First-principles data

With r²SCAN+rVV10, we obtain for a hexagonal Y5Ge3(0001)/rhombohedral MgTiO3(0001) junction a shortest interatomic distance across the interface of 2.26 Å and an interfacial dipole energy of 0.196 eV.
With r²SCAN+rVV10, we obtain for a cubic TiN(100)/hexagonal BN(0001) junction a shortest interatomic distance across the interface of 3.30 Å and an interfacial dipole energy of 0.391 eV.
Calculations on a tetragonal Sn(100)/trigonal CaMg2As2(0001) junction, coincidence cell 3 with r²SCAN+rVV10 yield a shortest interatomic distance across the interface of 2.92 Å and an interfacial dipole energy of 0.777 eV.
With r²SCAN+rVV10, we obtain for a tetragonal Nb5Se4(110)/rhombohedral Al2O3(01-12) junction, coincidence cell 2 a shortest interatomic distance across the interface of 2.33 Å and an interfacial dipole energy of 0.147 eV.
Calculations on a rhombohedral RbNdSe2(10-14)/cuprite Cu2O(110) junction with r²SCAN+rVV10 yield a shortest interatomic distance across the interface of 2.21 Å and an interfacial dipole energy of -0.516 eV.
Calculations on a fcc Au(100)/tetragonal LaOF(001) junction with r²SCAN+rVV10 yield a shortest interatomic distance across the interface of 2.43 Å and an interfacial dipole energy of -0.309 eV.
Calculations on a hexagonal NbN(10-10)/rhombohedral LaCuO2(01-12) junction, coincidence cell 2 with r²SCAN+rVV10 yield a shortest interatomic distance across the interface of 1.87 Å and an interfacial dipole energy of 1.03 eV.
With r²SCAN+rVV10, we obtain for a MAX-phase Ti2AlN(0001)/orthorhombic Ca3VN3(010) junction a shortest interatomic distance across the interface of 2.11 Å and an interfacial dipole energy of 3.78 eV.
Calculations on a rhombohedral Ga2O3(01-12)/pyrochlore Ca2Ta2O7(100) junction with r²SCAN+rVV10 yield a shortest interatomic distance across the interface of 1.84 Å and an interfacial dipole energy of -0.482 eV.
Calculations on an ε-Cu15Si4(110)/grossite CaAl4O7(11-1) junction with r²SCAN+rVV10 yield a shortest interatomic distance across the interface of 1.94 Å and an interfacial dipole energy of -0.887 eV.
Calculations on a ZrSi2-type HfGe2(010)/orthorhombic Bi2GeO5(100) junction with r²SCAN+rVV10 yield a shortest interatomic distance across the interface of 2.07 Å and an interfacial dipole energy of -1.35 eV.
With r²SCAN+rVV10, we obtain for a fcc Cu(111)/thortveitite-type In2Si2O7(110) junction a shortest interatomic distance across the interface of 2.08 Å and an interfacial dipole energy of -0.0461 eV.
Calculations on a tetragonal FePd(001)/tetragonal InGaP2(112) [zincblende (110)] junction with r²SCAN+rVV10 yield a shortest interatomic distance across the interface of 2.27 Å and an interfacial dipole energy of -0.186 eV.
Calculations on a fcc Al(100)/orthorhombic Y3GaO6(110) junction with r²SCAN+rVV10 yield a shortest interatomic distance across the interface of 1.86 Å and an interfacial dipole energy of 2.12 eV.
Calculations on P42/mnm RuO2(110) on Cmc21 K2Se3(110) with r²SCAN+rVV10 yield a shortest interatomic distance across the interface of 2.44 Å and an interfacial dipole energy of 1.58 eV.
With r²SCAN+rVV10, we obtain for Fm-3m ScS(100) on C2/m Sb2AsS2(20-1) a shortest interatomic distance across the interface of 2.88 Å and an interfacial dipole energy of -1.08 eV.
Calculations on a hexagonal Ti2AlC(0001)/bcc Cr(110) junction, coincidence cell 2 with r²SCAN+rVV10 yield a shortest interatomic distance across the interface of 2.65 Å.
With r²SCAN+rVV10, we obtain for a cubic YZn(110)/cubic NbRuSb(110) junction a shortest interatomic distance across the interface of 2.58 Å and an interfacial dipole energy of -0.289 eV.
With r²SCAN+rVV10, we obtain for a fcc Au(110)/trigonal BaMg2P2(10-11) junction, coincidence cell 3 a shortest interatomic distance across the interface of 2.44 Å and an interfacial dipole energy of 2.22 eV.
Calculations on a δ-NbN(100)/hexagonal AlN(10-10) junction with r²SCAN+rVV10 yield a shortest interatomic distance across the interface of 2.23 Å and an interfacial dipole energy of -0.579 eV.
With r²SCAN+rVV10, we obtain for a cubic Ca(110)/orthorhombic Ca3SiO(100) junction a shortest interatomic distance across the interface of 2.33 Å and an interfacial dipole energy of 1.33 eV.
Calculations on a body-centered tetragonal In(110)/cubic Rb3AuO(110) junction with r²SCAN+rVV10 yield a shortest interatomic distance across the interface of 2.04 Å and an interfacial dipole energy of 2.96 eV.
Calculations on a B2 ErMg(110)/γ-Sr2GeSe4(010) junction, coincidence cell 2 with r²SCAN+rVV10 yield a shortest interatomic distance across the interface of 2.54 Å and an interfacial dipole energy of 1.42 eV.
Calculations on an orthorhombic BaAg2(011)/hexagonal Al5C3N(0001) junction with r²SCAN+rVV10 yield a shortest interatomic distance across the interface of 2.77 Å and an interfacial dipole energy of -0.452 eV.